According to r²SCAN, a H_i center in Al3Tb [R-3m, rhombohedral] (remark: 4f moments left out) has a binding energy of one added H atom of -0.40 eV, a volume that one added H atom takes up of 4.6 Å³ and a change of the cell's net moment with one H atom added of 0.00 μB.

According to r²SCAN, a H_i center in ordered Ba0.5Sr0.5Al2 [Imm2, orthorhombic] has a binding energy of one added H atom of 0.12 eV, a volume that one added H atom takes up of 5.5 Å³ and a change of the cell's net moment with one H atom added of 0.00 μB.

At the r²SCAN level, a H_i center in SnZr2C MAX phase shows a binding energy of one added H atom of -0.36 eV, a volume that one added H atom takes up of 0.8 Å³ and a change of the cell's net moment with one H atom added of 0.00 μB.

At the r²SCAN level, a H_i center in Sn2Ni4Y [P42/mnm, tetragonal] shows a binding energy of one added H atom of 0.28 eV, a volume that one added H atom takes up of 3.1 Å³ and a change of the cell's net moment with one H atom added of -1.62 μB.

According to r²SCAN, interstitial H in Li2PtGe2Si [Cmcm] has a binding energy of one added H atom of -0.70 eV, a volume that one added H atom takes up of 5.7 Å³ and a change of the cell's net moment with one H atom added of 0.00 μB.

At the r²SCAN level, a H_i center in Sn4Ir6GeB2 [Amm2, orthorhombic] shows a binding energy of one added H atom of -0.53 eV, a volume that one added H atom takes up of 8.1 Å³ and a change of the cell's net moment with one H atom added of 0.00 μB.

According to r²SCAN, interstitial H in β-B2O3 [Cmc21] has a binding energy of one added H atom of -3.19 eV, a volume that one added H atom takes up of 4.8 Å³ and a change of the cell's net moment with one H atom added of 1 μB.

At the r²SCAN level, a H_i center in Ni4ThLa [Cmmm, orthorhombic] shows a binding energy of one added H atom of 0.73 eV, a volume that one added H atom takes up of 6.6 Å³ and a change of the cell's net moment with one H atom added of 0.00 μB.

According to r²SCAN, a H_i center in Al4YEu [F-43m, cubic] has a binding energy of one added H atom of -0.15 eV, a volume that one added H atom takes up of 2.9 Å³ and a change of the cell's net moment with one H atom added of 0.34 μB.

At the r²SCAN level, a H_i center in Ru3PrB2 [P6/mmm, hexagonal] (remark: 4f moments left out) shows a binding energy of one added H atom of 0.05 eV, a volume that one added H atom takes up of 3.1 Å³ and a change of the cell's net moment with one H atom added of 0.00 μB.

According to r²SCAN, a H_i center in MnP-type NiSi has a binding energy of one added H atom of -1.13 eV, a volume that one added H atom takes up of 3.2 Å³ and a change of the cell's net moment with one H atom added of 0.00 μB.

According to BEEF-vdW, a H_i center in NiScY [P-62m, hexagonal] has a binding energy of one added H atom of 0.54 eV, a volume that one added H atom takes up of 1.1 Å³ and a change of the cell's net moment with one H atom added of 0.00 μB.